compound	system	functional	shortest distance from the molecule's H to the surface's Ru [Å]	Ru height of the precursor above the pristine layer's top heavy atom [Å]	Bader net charge of the adsorbate [e]
clean (0001) surface of ruthenium	tricarbonyl(trimethylenemethane)ruthenium adsorbed on a full inhibitor layer of thiophene (bound by thiophene → C4H4S*; 2.5 per nm²), surface cell area 1.57 nm²	r²SCAN+rVV10	2.73	2.8	-0.05